Crystal, System, Theory, Remark, Reactant Ead (negative for exothermic adsorption) [eV]
α-cristobalite SiO2(101) with 4.9 single silanols per nm², "reaction O-GaEt2* + H2O2 → O-GaEt(OOH)* + C2H6 (co-reactant's ligand exchange; following O-H* + GaEt3 → O-GaEt2* + C2H6; the grafted Ga is bonded to one O and one OH of the surface), 1.63 nm² cell", rev-vdW-DF2//r2SCAN+rVV10, not checked against measurements; includes a rearrangement of the surface, -0.76